Computed values

Formula; Case; Theory; Remark; Result
(101) surface of α-cristobalite SiO₂ with a single-silanol density of 4.9 nm⁻²; "surface O atom (bonded to Si, and to Mo of the adsorbate; 0.3 Å below the adsorbate-free surface's top heavy atom) beside the adsorbed product of the step O-MoCl3(OH)* + H2O → O-MoCl2(OH)2* + HCl (earlier: MoCl5 binds at O-H and loses Cl as HCl, then H2O replaces the grafted group's Cl with OH, releasing HCl), adsorbate coverage of 0.61 per nm²"; PBEsol ΔSCF on r²SCAN+rVV10 geometries; "its lab check passed, but had no case like this; the product may have lower forms"; "O 1s binding energy (referenced to the vacuum level of the adsorbate-free surface, calibrated to one measured line) 538.24 eV; O 1s chemical shift referenced to the substrate's own O 1s line 0.30 eV"
Si-I; platinum–oxygen complex (Pt_Si–Oᵢ), charge state -1, Cs symmetry; RPBE at r²SCAN's lattice; -; average distance between the defect O and its 2 neighbouring Si atoms in a supercell of 64 lattice sites sampled at a single k-point 1.642 Å
the reaction CH3CHCH* → CH2CHCH* + H* on Si-terminated hexagonal MoSi2(10-11); -; optB88-vdW//rev-vdW-DF2; not checked against measurements; reaction energy for separately adsorbed reactants and products 0.00 eV
Ru(101̄1): cyclo[CH₂CH₂CH₂CH₂CH₂]* → cyclo[CH₂CH₂CH₂CH₂CH]* + H*; -; r²SCAN+rVV10//rev-vdW-DF2; not checked against measurements; reaction energy for separately adsorbed reactants and products -0.69 eV